Calculated properties

A freestanding sheet of TiMoSe4 (Pmma, no. 51) (4 layers thick) was studied in PBE+D2, where its density of states within about 0.2 eV of the Fermi level equals 0.563 states/eV per atom.

A film, in (110) orientation, of MgAu (thickness of about 9 Å, with substitution of the outermost Mg by Cd) was studied in PBEsol, where its density of states within about 0.2 eV of the Fermi level equals 0.332 states/eV per atom.

Within PBE, Co2PtAl(110) surface (Pmmm, no. 47) (8.5 Å thick layer) is found to have a density of states within about 0.2 eV of the Fermi level of 1.283 states/eV per atom, a spin polarisation near the Fermi level of -66.02 % and a largest spin moment on one atom of 1.527 μB.

Ti2CN(110) surface (P4/mmm, no. 123) (8.5 Å thick layer) was studied in LDA, where its density of states within about 0.2 eV of the Fermi level equals 0.265 states/eV per atom.

A (010) film of InSn (about 10 Å thick ({110} on the underlying cubic axes), with Cd for the outermost In) was studied in PBEsol (remark: doubtful), where its density of states within about 0.2 eV of the Fermi level equals 0.499 states/eV per atom.

The (001) surface of rock-salt HfN (Fm-3m) (4.5 Å film) was studied in PW91, where its density of states within about 0.2 eV of the Fermi level equals 0.482 states/eV per atom.

Within r2SCAN, IrRh2Sn(100) surface (I4/mmm, no. 139) (5.9 Å thick layer) is found to have a density of states within about 0.2 eV of the Fermi level of 0.811 states/eV per atom.

δ-TiN(001) surface (10.6 Å thick layer) was studied in LDA (VWN), where its density of states within about 0.2 eV of the Fermi level equals 0.439 states/eV per atom.

A freestanding sheet of PdNb2S3Se3 (Cm, no. 8) (1 ML) was studied in PBE+D3(BJ), where its density of states within about 0.2 eV of the Fermi level equals 0.181 states/eV per atom.

Within optB88-vdW, Ni2AlAs (Pmc21, no. 26) is found to have a density of states within about 0.2 eV of the Fermi level of 0.386 states/eV per atom.

Within r2SCAN, a film, in (001) orientation, of CrB (thickness of about 9 Å, with substitution of the outermost Cr by Nb) is found to have a density of states within about 0.2 eV of the Fermi level of 0.628 states/eV per atom.

ZrTiSi4(110) surface (F222, no. 22) (4.2 Å thick layer) was studied in PBE (remark: doubtful), where its density of states within about 0.2 eV of the Fermi level equals 0.413 states/eV per atom.

Within PBE, MoP(10-10) surface (P63/mmc, no. 194) (11.0 Å thick layer) is found to have a density of states within about 0.2 eV of the Fermi level of 0.486 states/eV per atom.

Within LDA, a freestanding sheet of In2GaSeS3 (P3m1, no. 156) (2 layers thick) is found to have a density of states within about 0.2 eV of the Fermi level of 0.419 states/eV per atom.

The (110) surface of W2MoSi6 (Fmmm) (7.9 Å film) was studied in PBE, where its density of states within about 0.2 eV of the Fermi level equals 0.455 states/eV per atom.

ZrAs2(001) surface (Pnma, no. 62) (4.5 Å thick layer) was studied in PBE (remark: doubtful), where its density of states within about 0.2 eV of the Fermi level equals 0.126 states/eV per atom.

Within PBEsol, TaS2 (R-3m, no. 166) is found to have a density of states within about 0.2 eV of the Fermi level of 0.478 states/eV per atom.

Within PBE+D3(BJ), Hf3S3Te2Se (P31m) (remark: doubtful) is found to have a density of states within about 0.2 eV of the Fermi level of 0.098 states/eV per atom.

NiRu(110) surface (P4/mmm, no. 123) (5.4 Å thick layer) was studied in PBEsol (remark: doubtful), where its density of states within about 0.2 eV of the Fermi level equals 1.611 states/eV per atom.

δ′-NbN was studied in optB86b-vdW, where its density of states within about 0.2 eV of the Fermi level equals 0.203 states/eV per atom and its mean Fermi velocity equals 4.470 10⁵ m/s.

Co2ZrSi2(100) surface (I4/mmm, no. 139) (3.7 Å thick layer) was studied in PBEsol, where its density of states within about 0.2 eV of the Fermi level equals 0.931 states/eV per atom.

VTaC2(10-10) surface (R-3m, no. 166) (3.6 Å thick layer) was studied in PBE, where its density of states within about 0.2 eV of the Fermi level equals 0.607 states/eV per atom.

The (010) surface of CrSb2 (Pnnm) (10.3 Å film) was studied in r2SCAN (remark: not the ground state), where its density of states within about 0.2 eV of the Fermi level equals 0.434 states/eV per atom, its spin polarisation near the Fermi level equals 38.38 % and its largest spin moment on one atom equals 3.516 μB.

Within PBE, TiTa(010) surface (Cmmm, no. 65) (9.3 Å thick layer) is found to have a density of states within about 0.2 eV of the Fermi level of 1.905 states/eV per atom.